Computed values

Formula	Symmetry	Case	Functional	Remark	E$_{form}$ [eV]
K$_{2}$PbZrSe$_{4}$	P2/m	neutral Se self-interstitial, pure-element reservoirs, 32-atom supercell	optB86b-vdW	doubtful: it includes the strain energy of another functional's geometry	1.1
Y$_{4}$GaTeSe$_{2}$	P2/m	neutral Te vacancy, pure-element reservoirs, 32-atom supercell	DFT (PBEsol)	-	3.3
CaOCl	-	neutral Cl vacancy in a sheet, pure-element reservoirs, 24-atom supercell	DFT (PBEsol)	-	2.5
AgCuGa	P-6m2	neutral Ag-on-Cu antisite, 36-atom cell, from the pure elements	r2SCAN+D3(BJ)	-	0.1
Ge13Si	R3	neutral Ge vacancy (site 2 of 5), 42-atom cell, Si-rich	hybrid DFT (HSE06)	doubtful: it includes the strain energy of another functional's geometry	3.4
Ca$_{4}$Ir	Pm$\bar{3}$m	neutral Ca vacancy (2-fold site), supercell size: 40 atoms, chemical potential limit: Ca-rich	DFT (PBEsol)	doubtful	-0.3
Sb$_{2}$Se	P$\bar{3}$m1	neutral antisite Sb on the Se sublattice (6-fold site), supercell size: 36 atoms, chemical potential limit: Sb-rich	MS1	doubtful: it includes the strain energy of another functional's geometry	0.3
Y$_{3}$Sc$_{4}$AlN$_{8}$	P2	neutral antisite Sc on the Y sublattice (site 3 of 3), pure-element reservoirs, 32-atom supercell	DFT (r2SCAN)	-	-0.6
Ni$_{3}$Sb	Pm$\bar{3}$n	neutral antisite Sb on the Ni sublattice, supercell size: 32 atoms, chemical potential limit: Ni-rich	hybrid DFT (HSE06)	doubtful: it includes the strain energy of another functional's geometry	1.1
Hf$_{2}$ZrAl	P4/mmm	neutral antisite Hf on the Zr sublattice, pure-element reservoirs, 32-atom supercell	DFT (r2SCAN)	-	0.1
ordered Ta$_{0.8125}$Nb$_{0.1875}$	Amm2	neutral Ta vacancy (site 5 of 7), supercell size: 32 atoms, chemical potential limit: Nb-rich	r2SCAN+SOC	doubtful: it includes the strain energy of another functional's geometry	2.9
Ba$_{2}$Ca$_{2}$PBiO	I4mm	neutral Ba vacancy (14-fold site), pure-element reservoirs, 35-atom supercell	AM05	doubtful: it includes the strain energy of another functional's geometry	3.8
YSc$_{4}$InN$_{6}$	P3m1	neutral N vacancy (site 3 of 6), pure-element reservoirs, 36-atom supercell	DFT (PBEsol)	-	3.4
MgCu$_{2}$SbS$_{4}$	I$\bar{4}$2m	neutral Mg vacancy, pure-element reservoirs, 32-atom supercell	DFT (PBEsol)	-	2.6
Ga3Al5PAs7	Pm	neutral Ga interstitial, 32-atom cell, from the pure elements	r2SCAN+SOC	doubtful: it includes the strain energy of another functional's geometry	3.5
hP16-WB$_{3}$	-	neutral N interstitial, supercell size: 48 atoms, chemical potential limit: B-rich	hybrid DFT (HSE06)	doubtful: it includes the strain energy of another functional's geometry	4.8
MgZrPdCu	F$\bar{4}$3m	neutral antisite Pd on the Mg sublattice, pure-element reservoirs, 32-atom supercell	DFT (r2SCAN)	-	0.1
BaNi$_{2}$Sn$_{2}$O$_{7}$	I4/mmm	neutral O vacancy (3-fold site), pure-element reservoirs, 24-atom supercell	DFT (PBEsol)	not the ground state	3.7
Sc$_{2}$HfRu$_{3}$	P4/mmm	neutral antisite Sc on the Hf sublattice, pure-element reservoirs, 24-atom supercell	DFT (r2SCAN)	-	0.7
PdNiIn$_{4}$	Fmmm	neutral Pd vacancy, pure-element reservoirs, 24-atom supercell	DFT (r2SCAN)	-	1.2
Au$_{7}$AgGa$_{2}$Sb$_{2}$	I4/mmm	neutral Au vacancy (6-fold site), pure-element reservoirs, 24-atom supercell	OFR2	doubtful: it includes the strain energy of another functional's geometry	1.3
Hf$_{3}$Rh$_{2}$In$_{3}$	P31m	neutral In vacancy, pure-element reservoirs, 48-atom supercell	r2SCAN+SOC	doubtful: it includes the strain energy of another functional's geometry	2.3
Cr2Ru	Fd-3m	neutral Ru vacancy, 24-atom cell, Cr-rich	MS2	-	4.5
Cu$_{3}$Si	Pmmn	neutral Cu vacancy (site 2 of 2), supercell size: 32 atoms, chemical potential limit: Si-rich	PET-OMat-S (machine-learned potential)	-	0.5
PtSbAs	P2$_{1}$3	neutral antisite Pt on the As sublattice, pure-element reservoirs, 48-atom supercell	OFR2	doubtful: it includes the strain energy of another functional's geometry	1.7
RbTlC$_{2}$O$_{6}$	R$\bar{3}$	neutral C vacancy, pure-element reservoirs, 30-atom supercell	N12	doubtful: it includes the strain energy of another functional's geometry	6.1
ordered HfS$_{0.75}$Se$_{0.75}$Te$_{0.5}$	P1	neutral S vacancy (site 3 of 3), pure-element reservoirs, 24-atom supercell	DFT (r2SCAN)	doubtful: it includes the strain energy of another functional's geometry	4.6
CsMgAgSe2	C2/m	neutral Ag vacancy, 30-atom cell, from the pure elements	BLYP	doubtful: it includes the strain energy of another functional's geometry	0.9
ordered PtS$_{0.8}$Se$_{1.2}$	P$\bar{3}$m1	neutral Pt vacancy (site 3 of 3), pure-element reservoirs, 60-atom supercell	r2SCAN+D3(BJ)	-	4.4
Hf$_{2}$TiNi$_{4}$Ge$_{4}$	Immm	neutral antisite Ge on the Ni sublattice, pure-element reservoirs, 33-atom supercell	DFT (PBEsol)	-	2.3
Al$_{4}$Ta$_{2}$C$_{5}$	C2/m	neutral C vacancy (next to 3 Al and 3 Ta), pure-element reservoirs, 33-atom supercell	DFT (PBEsol)	-	1.0
PbO	I4/m	neutral Pb self-interstitial, supercell size: 24 atoms, chemical potential limit: Pb-rich	PET-OMAD-S (machine-learned potential)	doubtful: it includes the strain energy of another functional's geometry	1.3